First-principles data

[LDA] TaNi9Sb2 (P4/mmm): D(E) averaged from about 0.4 eV below to about 0.4 eV above E_F = 0.661 states/eV per atom
[r2SCAN] Ag6 Ba2 Sr1 (P-31m, #162), neutral H_i, pure-element reservoirs, 27-atom supercell: formation energy = 0.0 eV